formula	space group	case	functional	remark	⁵⁷Fe Fermi contact coupling [MHz]	anisotropic ⁵⁷Fe hyperfine coupling constant b (A∥ = a + 2b) [MHz]
diamond cubic Si	Fd-3m	Al on Si's site next to interstitial Fe, charge +1, spin 2, about Cs symmetry, nucleus: Fe with 1 Al at 2.45 Å and 9 Si at 2.47 to 2.90 Å, part of the defect and with the most spin	r2SCAN on HSE06 geometries	transition-metal guests' couplings missed their lab check; the orbital term is left out, and may be large	-8.29	-1.44